Computed values

Formula & Case & Theory & Remark & min. Hf-O bond distance [Å] & Longest Hf–O bond [Å] & Interatomic distance of the Hf-O bond (substrate to adsorbate) [Å] \\
\hline
bare monoclinic HfO2(-111) & surface Hf atom (bonded to 6 O, and to O of the adsorbate; 1.3 Å below the adsorbate-free surface's top heavy atom) beside the adsorbed product of the step MoO2Cl2 → MoO2Cl* + Cl*, coverage 0.76 per nm² & r2SCAN+rVV10 & the product may have lower forms & 2.04 & 2.23 & 2.29 \\